DFT results

Task: estimate the r²SCAN result for RhGe$_{13}$Si$_{17}$P (Pm, #6).
Answer: 46 component of the elastic stiffness tensor in Voigt notation -0.1 GPa

Task: estimate the r²SCAN result for ScPt3Ga3 (R-3).
Answer: 11 component of the elastic stiffness tensor in Voigt notation 240 GPa, 12 component of the elastic stiffness tensor in Voigt notation 99.3 GPa, 13 component of the elastic stiffness tensor in Voigt notation 116 GPa, 33 component of the elastic stiffness tensor in Voigt notation 216 GPa, 44 component of the elastic stiffness tensor in Voigt notation 59.9 GPa and 14 component of the elastic stiffness tensor in Voigt notation -2.3 GPa

Task: estimate the r²SCAN+rVV10 result for PbBi$_{2}$S$_{4}$ (Pnma, #62).
Answer: 44 component of the elastic stiffness tensor in Voigt notation 39.3 GPa, 55 component of the elastic stiffness tensor in Voigt notation 16.1 GPa and 66 component of the elastic stiffness tensor in Voigt notation 23.9 GPa

Q: What does r²SCAN give for Sr$_{2}$InTaO$_{6}$ (Fm-3m, #225)?
A: The 11 component of the elastic stiffness tensor in Voigt notation is 310 GPa, the 12 component of the elastic stiffness tensor in Voigt notation is 94.4 GPa and the 44 component of the elastic stiffness tensor in Voigt notation is 74.7 GPa.